At the PBEsol+D3(BJ) level, a 2D sheet of CuO2Sn [P4mm, no. 99] (3 layers) (remark: doubtful) shows a density of states within about 0.2 eV of the Fermi level of 0.375 states/eV per atom. According to DFT (LDA), BaO9Sr2Ti3 [P-3m1, no. 164] has a theoretical band gap of 1.8 eV.